[r2SCAN meta-GGA] O4ScTa [#14]: max. polar LO freq. = 785 1/cm